Computed values

## Ba₂PdPaO₆ (No. 123)
DFT-r2SCAN results
reflectivity (450 nm): 10 %
reflectivity (550 nm): 14 %
reflectivity (633 nm): 33 %
reflectivity (650 nm): 38 %

## Fr₂RaAm₂O₇ (No. 139)
DFT-r2SCAN results
total magnetic moment per atom: 0.00 μB/atom

## LiLa₂InS₅ (No. 36)
DFT-r2SCAN results
occupation n_5d per La atom: 1.7
occupation n_4f per La atom: 0.2
occupied La 4f band center relative to the valence band maximum: -1.44 eV
occupation n_5s per In atom: 0.9
occupied In 5s band center relative to the valence band maximum: -6.45 eV
occupation n_5p per In atom: 1.6

## MgZn₅Ga₈ (No. 82)
DFT-r2SCAN results
average Mg Bader charge: 1.55 e
average Zn Bader charge: 0.08 e
average Ga Bader charge: -0.24 e